DFT results

According to HSE06@PBE, a neutral Ca-on-Zn antisite defect (Ca_Zn) in CaZn2P2 in P-3m1 (30-atom supercell) has a theoretical largest eigenvalue gap in the neighborhood of the Fermi level of 1.707 eV and a theoretical energy gap between occupied and unoccupied states of 1.707 eV.

According to r2SCAN meta-GGA, Be substituting for Pt in WPt2 in Immm (1 in 18) has a substitutional energy of 1.05 eV.

At the WC level, the LaCoSb2(100) surface in P4/nmm (t_film = 6.5 Å) (remark: doubtful: it includes the strain energy of another functional's geometry) shows an E_surf of 1.07 J m⁻².

At the r2SCAN meta-GGA level, Zn replacing Al (Zn_Al) in ordered Ga0.75Al0.25P0.25As0.75 in Pmm2 (1/4 substitution) shows a cell parameter a of 3.967 Å, a b of 7.930 Å, a unit-cell edge length c of 5.615 Å, a mean distance between the dopant and its 4 nearest neighbours of 2.406 Å and a per-atom volume change ΔV/V_0 of -0.292 %.

At the OFR2 level, the neutral Zn vacancy (V_Zn) (next to 4 Al and 8 Zn) in Zn7Al in C2/m (32-atom supercell) shows a N(E) within ~0.4 eV of E_F of 0.325 states/eV per atom.

According to MACE-MPA-0 (machine-learned potential), a neutral native O interstitial (O_i) in IrGaO4 in I41md (24-site supercell, all Δμ = 0 relative to the elemental phases) has a formation energy E_f of 2.33 eV.

At the SCAN+rVV10 level, the neutral Cs vacancy (V_Cs) in cesium metaphosphate (CsPO3) in Pnma (40-site supercell, all Δμ = 0 relative to the elemental phases) (remark: doubtful: it includes the strain energy of another functional's geometry) shows a formation energy E_f of 6.09 eV.

At the HSE06 hybrid DFT level, a neutral native Sr interstitial (Sr_i) in SrYAl4 in F-43m (24-atom supercell) shows a N(E) within ~0.4 eV of E_F of 0.356 states/eV per atom.